Simulation summary

| Compound | System | Method | Remark | ΔG at 25 °C from the lower to the upper of the two points defining the ωB97M-V barrier [kJ/mol] |
|---|---|---|---|---|
| OH⁻ attack on a Si(OH)₂F-OSi(OH)₃ cluster representing SiO₂ with Si–O bond rupture in aqueous medium | 4 further explicit waters, etchant at 1 mol/L, associative path | B3LYP-D4/C-PCM | this method missed its lab check | 37.8 |
| the aqueous cleavage of the Ge-Sn bond of GeF3-SnH3 (a cluster model of GeSn) by F⁻ | 3 further explicit waters, etchant at 1 mol/L, associative path | B3LYP-D4/C-PCM | this method missed its lab check | 138.7 |
| the aqueous cleavage of the Si-Ge bond of Si(GeH3)(OH)2-GeH3 (a cluster model of SiGe) by water | 3 further explicit waters, in pure water, associative path | B3LYP-D4/C-PCM | this method missed its lab check; ωB97M-V's barriers for Ge and SiGe are far above those from measured etch rates | 84.2 |
| the aqueous cleavage of the B-F bond of [B(OH)2F-F]⁻ by water | 3 further explicit waters, in pure water, dissociative path | B3LYP-D4/C-PCM | this method missed its lab check | 48.3 |
| Si–O scission in Si(OCH₃)₂(CH₂CH₂CH₃)-OCH₃ by OH⁻(aq) | 3 further explicit waters, etchant at 1 mol/L, associative path | B3LYP-D4/C-PCM | this method missed its lab check | 82.5 |
| Ge-Si bond oxidation by HO₂⁻(aq) (Ge(OSiH₃)₂(SiH₃)-SiH₃ cluster, model for SiGe under native oxide) | 3 further explicit waters, etchant at 1 mol/L, multistep oxidation | B3LYP-D4/C-PCM | this method missed its lab check; ωB97M-V's barriers for Ge and SiGe are far above those from measured etch rates | 29.2 |
| the aqueous cleavage of the Ga-O bond of Ga(OH)2(H2O)-OSn(OH)3 (a cluster model of an oxide of In, Ga, Zn or Sn, such as IGZO or ITO) by OH⁻ | 3 further explicit waters, etchant at 1 mol/L, hydrolysis | B3LYP-D4/C-PCM | this method missed its lab check; the metal has fewer neighbors than in many solids, so may react far more easily than its film; the metal may hold too few waters; ωB97M-V's barriers on metals are below measured ones; forms with a further bridge, which can be much lower, were left out | 26.6 |
| the aqueous cleavage of the Ge-H bond of Ge(SiH3)2(OH)-H (a cluster model of SiGe) by HF | 3 further explicit waters, etchant at 1 mol/L, associative path | B3LYP-D4/C-PCM | this method missed its lab check; ωB97M-V's barriers for Ge and SiGe are far above those from measured etch rates | 124.9 |
| reaction of PO(OH)₂-OSi(OH)₃ (phosphosilicate glass model cluster) with H₃PO₄ in water to break the P–O bond | 3 further explicit waters, etchant at 1 mol/L, direct path with no adduct | B3LYP-D4/C-PCM | this method missed its lab check | 144.6 |
| the aqueous cleavage of the B-O bond of B(OH)2-OB(OH)2 (a cluster model of B2O3) by H3PO4 | 3 further explicit waters, etchant at 1 mol/L, associative path | B3LYP-D4/C-PCM | this method missed its lab check | 44.7 |
| the aqueous cleavage of the Si-Si bond of SiH2(OH)-Si(SiH3)(GeH3)2 (a cluster model of SiGe) by OH⁻ | 3 further explicit waters, etchant at 1 mol/L, direct path with no adduct | B3LYP-D4/C-PCM | this method missed its lab check | 81.1 |
| scission of the Si-N bond of Si(NH₂)₃-NHSi(OH)₃ (a Si3N4 model cluster) by HF₂⁻ in aqueous solution | 3 further explicit waters, etchant at 1 mol/L, associative path | B3LYP-D4/C-PCM | this method missed its lab check; probably overstates the barrier, as another protonated group would leave first; ωB97M-V's Si-N barriers are far below those from measured etch rates | 43.9 |
| HF₂⁻ attack on a SiH(GeH₃)₂-GeH₃ cluster representing SiGe with Si–Ge bond rupture in aqueous medium | 3 further explicit waters, etchant at 1 mol/L, associative path | B3LYP-D4/C-PCM | this method missed its lab check; rough, as its top isn't a saddle; ωB97M-V's barriers for Ge and SiGe are far above those from measured etch rates | 112.8 |
| the aqueous cleavage of the Si-O bond of Si(OSiH3)2(SiH3)-OSiH3 (a cluster model of silicon's native oxide) by HF2⁻ | 3 further explicit waters, etchant at 1 mol/L, associative path | B3LYP-D4/C-PCM | this method missed its lab check | 65.4 |
| the aqueous cleavage of the Si-O bond of Si(CH3)3-OSiH3 (a cluster model of a low-k organosilicate) by HF2⁻ | 3 further explicit waters, etchant at 1 mol/L, associative path | B3LYP-D4/C-PCM | this method missed its lab check | 97.0 |
| hydrolytic cleavage of the silicon–carbon bond in SiF₃-CH(SiH₃)₂ (a molecular model for SiC or SiCO) by H₃O⁺ in aqueous acid | 3 further explicit waters, etchant at 1 mol/L, associative path | B3LYP-D4/C-PCM | this method missed its lab check; probably too high, as the hydronium must stay beside the bond | 201.1 |
| aqueous cleavage of the Si-O bond of Si(OSi(OH)3)2F-OSi(OH)3 (a cluster model of SiO2) by water | 3 further explicit waters, in pure water, associative path | B3LYP-D4/C-PCM | this method missed its lab check | 71.7 |
| aqueous cleavage of the In-O bond of In(OH)2(H2O)-OZn(OH)(H2O)2 (a cluster model of an oxide of In, Ga, Zn or Sn, such as IGZO or ITO) by HF with H3O⁺ | 3 further explicit waters, etchant at 1 mol/L, its parts already together, a path on which the metal first binds the new group | B3LYP-D4/C-PCM | this method missed its lab check; the metal has fewer neighbors than in many solids, so may react far more easily than its film; the metal may hold too few waters; ωB97M-V's barriers on metals are below measured ones; forms with a further bridge, which can be much lower, were left out | 33.5 |
| the aqueous cleavage of the Ge-O bond of Ge(OH)3-OGeH3 (a cluster model of GeO2) by HCl | 3 further explicit waters, etchant at 1 mol/L, its parts already together, associative path | B3LYP-D4/C-PCM | this method missed its lab check | 25.9 |
| aqueous oxidation of the Si-As bond of Si(OH)3-AsH2 (a cluster model of arsenic-doped silicon) by peracetic acid | 3 further explicit waters, etchant at 1 mol/L, multistep oxidation | B3LYP-D4/C-PCM | this method missed its lab check; B3LYP-D4 and ωB97M-V disagree, so the saddle may be misplaced | 48.7 |
| the aqueous cleavage of the In-P bond of In(OH)2(H2O)-PH2 (a cluster model of InP) by H2SO4 | 3 further explicit waters, etchant at 1 mol/L, its parts already together, a path on which the metal first binds the new group | B3LYP-D4/C-PCM | this method missed its lab check; the metal has fewer neighbors than in many solids, so may react far more easily than its film; the metal may hold too few waters; ωB97M-V's barriers on metals are below measured ones | 86.2 |
| Ge-S hydrolysis step in acidic wet etching of GeS₂ (modeled by the GeH₂(OH)-SGeH₃ cluster) with aqueous H₃O⁺ | 3 further explicit waters, etchant at 1 mol/L, direct path with no adduct | B3LYP-D4/C-PCM | this method missed its lab check; probably too high, as the hydronium must stay beside the bond | 98.0 |
| HF₂⁻ attack on a Ge(OH)₃-SnH₃ cluster representing GeSn with Ge–Sn bond rupture in aqueous medium | 3 further explicit waters, etchant at 1 mol/L, associative path | B3LYP-D4/C-PCM | this method missed its lab check | 126.3 |
| attack by H₂O₂, with retention of its O–O bond, that ruptures the Sn–O bond of a Sn(OH)₃-OSn(OH)₃ cluster representing SnO₂ in aqueous medium | 3 further explicit waters, etchant at 1 mol/L, a path on which the metal first binds the new group | B3LYP-D4/C-PCM | this method missed its lab check; the metal has fewer neighbors than in many solids, so may react far more easily than its film; the metal may hold too few waters; ωB97M-V's barriers on metals are below measured ones; forms with a further bridge, which can be much lower, were left out | 40.9 |
| Al-O hydrolysis step in acidic wet etching of Al₂O₃ (modeled by the AlF₂(H₂O)-OAl(OH)₂(H₂O) cluster) with aqueous H₃O⁺ | 3 further explicit waters, etchant at 1 mol/L, hydrolysis | B3LYP-D4/C-PCM | this method missed its lab check; the metal has fewer neighbors than in many solids, so may react far more easily than its film; the metal may hold too few waters; ωB97M-V's barriers on metals are below measured ones; forms with a further bridge, which can be much lower, were left out | 45.7 |
| aqueous-phase Si–C scission by OH⁻ in the Si(OH)₂F-CH₂SiH₃ cluster model of SiC or SiCO | 3 further explicit waters, etchant at 1 mol/L, associative path | B3LYP-D4/C-PCM | this method missed its lab check | 139.5 |
| aqueous cleavage of the Si-As bond of SiH2(OH)-AsH2 (a cluster model of arsenic-doped silicon) by F⁻ | 3 further explicit waters, etchant at 1 mol/L, associative path | B3LYP-D4/C-PCM | this method missed its lab check | 57.0 |
| the aqueous cleavage of the Si-O bond of Si(OSiH3)2F-OSiH3 (a cluster model of SiO2) by H2SO4 | 3 further explicit waters, etchant at 1 mol/L, its parts already together, associative path | B3LYP-D4/C-PCM | this method missed its lab check | 71.0 |
| the aqueous cleavage of the Sn-O bond of Sn(CH3)(OH)2-OSn(OH)2CH3 (a cluster model of a tin-oxo resist) by H2PO4⁻ | 3 further explicit waters, etchant at 1 mol/L, a path on which the metal first binds the new group | B3LYP-D4/C-PCM | this method missed its lab check; the metal has fewer neighbors than in many solids, so may react far more easily than its film; the metal may hold too few waters; ωB97M-V's barriers on metals are below measured ones; forms with a further bridge, which can be much lower, were left out | 39.2 |
| aqueous-phase Si–C scission by HF₂⁻ in the Si(CH₂SiH₃)₂F-CH₂SiH₃ cluster model of SiC or SiCO | 3 further explicit waters, etchant at 1 mol/L, direct path with no adduct | B3LYP-D4/C-PCM | this method missed its lab check; B3LYP-D4 and ωB97M-V disagree, so the saddle may be misplaced | 185.3 |
| rupture of the Si–N bond of Si(OH)₃-NH₂ (a molecular model of silicon nitride) by the HF₂⁻ anion together with the NH₄⁺ cation in water | 3 further explicit waters, etchant at 1 mol/L, its parts already together, associative path | B3LYP-D4/C-PCM | this method missed its lab check; ωB97M-V's Si-N barriers are far below those from measured etch rates | 16.0 |
| aqueous cleavage of the Si-H bond of SiH(SiH3)2-H (a cluster model of silicon) by HF with acetic acid | 3 further explicit waters, etchant at 1 mol/L, its parts already together, associative path | B3LYP-D4/C-PCM | this method missed its lab check | 102.3 |